Computed values

According to HSE06, tetragonal Sr2CaBN3 (P4/mmm, no. 123) has a calculated lowest direct band-gap energy E_dir of 1.754 eV.
According to SevenNet-0 (machine-learned potential), a Si_Ge center in thortveitite-type In2Ge2O7 (sublattice concentration 1/6) has an energy of substitution of -3.27 eV.
At the r2SCAN level, tetragonal BaCaBi (P4/nmm, no. 129) shows a bulk elastic modulus of 25 GPa.
According to r2SCAN+D3(BJ), an Ag_Hg center in stannite Cu2HgSiTe4 (I-42m, no. 121) (sublattice concentration 1/5) (remark: doubtful: it includes the strain energy of another functional's geometry) has an energy of substitution of 0.09 eV.